With ωB97M-V//ωB97X-D3(BJ), we obtain for gaseous W(CO)4(NH3)⁺ (cation of: amminetetracarbonyltungsten) a spin multiplicity of the ground state of 2.

Calculations on an O atom (bonded to 3 In and 1 Ga; 2.66 Å from the defect) at an O vacancy holding one H (charge -1; as H on metal; the missing O was bonded to 3 In and 1 Zn; nearest metals In at 2.2 Å, In at 2.2 Å, Zn at 2.3 Å, In at 2.3 Å and Ga at 3.2 Å) in amorphous In-Ga-Zn oxide (In:Ga:Zn = 4:2:3) with DFT-r2SCAN (remark: such values missed their lab check; a learned potential made the glass; it may ionize in a larger cell; metals trap two of the electrons, and in HSE06 such forms are almost never as stable as charge +1) yield a ¹⁷O quadrupolar coupling constant C_Q of 1.63 MHz and an EFG tensor asymmetry of 0.81.